{"formula": "TiMoSi3C5", "sg": "P3m1", "case": "+2% biaxial strain in the (0001) plane, other dimensions held", "xc": "DFT-r2SCAN", "mean NN distance [angstrom]": 1.942, "min. C–1NN distance [angstrom]": 1.900, "largest C–ligand distance in the first coordination shell [angstrom]": 2.132}
{"formula": "orthorhombic Sc2TiN2", "sg": "Immm", "case": "lattice fixed to that of Sc2ZrN2", "xc": "DFT-r2SCAN", "mean NN distance [angstrom]": 2.238, "average of the 4 shortest interatomic distances from the Ti site [angstrom]": 2.237}
{"formula": "hexagonal BaNiO3", "sg": "P63mc", "case": "+3% [11-20] uniaxial strain, lateral dimensions fixed", "xc": "DFT-PBEsol", "mean NN distance [angstrom]": 2.053, "min. Ba–1NN distance [angstrom]": 2.789, "largest Ba–ligand distance in the first coordination shell [angstrom]": 3.605}
{"formula": "greenockite (CdS)", "case": "+2% [0001] uniaxial strain, lateral dimensions fixed", "xc": "DFT-r2SCAN", "mean NN distance [angstrom]": 2.560, "min. Cd–1NN distance [angstrom]": 2.560, "largest Cd–ligand distance in the first coordination shell [angstrom]": 2.572}
{"formula": "trigonal PbMg3SeTe3", "sg": "P3m1", "case": "lattice fixed to that of HgMg3SeTe3", "xc": "DFT-HSE06", "mean NN distance [angstrom]": 2.695, "average of the 4 shortest interatomic distances from the Pb site [angstrom]": 3.076}
{"formula": "rhombohedral MoV2C2", "sg": "R-3m", "case": "lattice fixed to that of TiV2C2", "xc": "DFT-r2SCAN", "mean NN distance [angstrom]": 2.026, "average of the 6 shortest interatomic distances from the Mo site [angstrom]": 2.181}
{"formula": "trigonal BaPdBiO6", "sg": "P312", "case": "lattice fixed to that of BaPdSbO6", "xc": "DFT-r2SCAN", "mean NN distance [angstrom]": 2.045, "average of the 6 shortest interatomic distances from the Bi site [angstrom]": 2.091}
{"formula": "rhombohedral Ga7P5As2", "sg": "R3m", "case": "lattice fixed to that of Al7P5As2", "xc": "DFT-r2SCAN", "mean NN distance [angstrom]": 2.383, "average of the 4 shortest interatomic distances from the Ga site [angstrom]": 2.397}
{"formula": "orthorhombic Mg2HgZnTe4", "sg": "Pmm2", "case": "lattice fixed to that of Cd2HgZnTe4", "xc": "DFT-HSE06", "mean NN distance [angstrom]": 2.758, "average of the 4 shortest interatomic distances from the Mg site [angstrom]": 2.812}
{"formula": "orthorhombic FeB", "sg": "Cmcm", "case": "shear strain of +4.5% between the [100] and [001] directions", "xc": "DFT-r2SCAN", "mean NN distance [angstrom]": 1.938, "min. Fe–1NN distance [angstrom]": 2.103, "largest Fe–ligand distance in the first coordination shell [angstrom]": 2.192}
{"formula": "Ti2S", "sg": "P63/mmc", "case": "on the lattice of Hf2S", "xc": "DFT-r2SCAN", "mean NN distance [angstrom]": 2.615, "average of the 3 shortest interatomic distances from the Ti site [angstrom]": 2.615}
{"formula": "Ca2Rh3Ni", "sg": "R-3m", "case": "+2% uniaxial strain along [1-100], other dimensions held", "xc": "DFT-r2SCAN", "mean NN distance [angstrom]": 2.730, "min. Rh–1NN distance [angstrom]": 2.586, "largest Rh–ligand distance in the first coordination shell [angstrom]": 2.694}
{"formula": "hexagonal CaGaAsO", "sg": "P63mc", "case": "lattice fixed to that of CaAlAsO", "xc": "DFT-r2SCAN", "mean NN distance [angstrom]": 2.119, "average distance from the Ga site to the atoms in its nearest-neighbour shell [angstrom]": 1.861}
{"formula": "orthorhombic MgZn2Se3", "sg": "Pmn21", "case": "lattice fixed to that of MgZn2S3", "xc": "DFT-r2SCAN", "mean NN distance [angstrom]": 2.358, "average of the 4 shortest interatomic distances from the Se site [angstrom]": 2.374}
{"formula": "Hf2SnSiO8", "sg": "Cmm2", "case": "on the lattice of Hf2SnTiO8", "xc": "DFT-r2SCAN", "mean NN distance [angstrom]": 1.953, "average of the 6 shortest interatomic distances from the Si site [angstrom]": 1.866}
{"formula": "tetragonal VCuAl2", "sg": "P4/mmm", "case": "lattice fixed to that of VPtAl2", "xc": "DFT-r2SCAN", "mean NN distance [angstrom]": 2.675, "average of the 12 shortest interatomic distances from the Cu site [angstrom]": 2.722}
{"formula": "rhombohedral Bi2Se3", "sg": "R-3c", "case": "lattice fixed to that of Bi2S3", "xc": "DFT-r2SCAN", "mean NN distance [angstrom]": 2.793, "average of the 4 shortest interatomic distances from the Se site [angstrom]": 2.837}
{"formula": "tetragonal Ti2AuZn", "sg": "I4/mmm", "case": "lattice fixed to that of Ti2PdZn", "xc": "DFT-PBEsol", "mean NN distance [angstrom]": 2.711, "average of the 12 shortest interatomic distances from the Au site [angstrom]": 2.760}
{"formula": "monoclinic Pb2Cd2S3Te", "sg": "Cm", "case": "+1.6% [010] uniaxial strain, lateral dimensions fixed", "xc": "DFT-HSE06", "mean NN distance [angstrom]": 2.729, "min. Te–1NN distance [angstrom]": 2.889, "largest Te–ligand distance in the first coordination shell [angstrom]": 3.472}
{"formula": "orthorhombic Hf2PbGeO8", "sg": "Cmm2", "case": "lattice fixed to that of Hf2SnGeO8", "xc": "DFT-r2SCAN", "mean NN distance [angstrom]": 1.958, "average of the 6 shortest interatomic distances from the Pb site [angstrom]": 2.134}
{"formula": "trigonal Sc3Sb2Se", "sg": "P-3m1", "case": "lattice fixed to that of Y3Sb2Se", "xc": "DFT-r2SCAN", "mean NN distance [angstrom]": 3.024, "average of the 6 shortest interatomic distances from the Sc site [angstrom]": 3.033}
{"formula": "alpha-Co", "sg": "P63/mmc", "case": "shear strain of +4.5% between the [1-100] and [0001] directions", "xc": "DFT-PBEsol", "mean NN distance [angstrom]": 2.391, "min. Co–1NN distance [angstrom]": 2.391, "largest Co–ligand distance in the first coordination shell [angstrom]": 2.497}
{"formula": "orthorhombic Bi2ZrO5", "sg": "Cmc21", "case": "lattice fixed to that of Bi2TiO5", "xc": "DFT-PBEsol", "mean NN distance [angstrom]": 2.056, "average of the 4 shortest interatomic distances from the Zr site [angstrom]": 1.958}
{"formula": "trigonal Mg2H2O3", "sg": "P-3m1", "case": "-3% [11-20] uniaxial strain, lateral dimensions fixed", "xc": "HSE06+D3", "mean NN distance [angstrom]": 1.424, "min. O–1NN distance [angstrom]": 0.956, "largest O–ligand distance in the first coordination shell [angstrom]": 2.142}